Calculated properties

Crystal	Space group	System	Theory	Result
monoclinic Pb3ZrO5 (lead zirconium oxide)	P2_1/m	-	r²SCAN+rVV10	formation energy -2.09 eV per atom
tetragonal Be3SiB2	P4_2/nmc	-	r2SCAN	magnetic moment 0.00 μB per atom
rhombohedral CsBiSe2 (cesium bismuth selenide)	R-3m	-	r²SCAN+rVV10	formation energy -0.92 eV per atom
V2Pd4Au	C2/m	-	r2SCAN	shear modulus 71 GPa; Young's modulus 187 GPa
orthorhombic MnSi2B2O8	Pnma	-	r²SCAN+U	shear modulus 56 GPa; Young's modulus 143 GPa
rhombohedral Si5O25P6	R-3	-	r2SCAN	shear modulus 71 GPa; Young's modulus 169 GPa
tetragonal Zr3Nb2Sn2As (zirconium niobium tin arsenide)	P4/mmm	-	r2SCAN	formation energy -0.65 eV per atom
tetragonal W2B (tungsten boride)	I4/mcm	(101) facet	PBEsol	surface energy 3.67 J/m²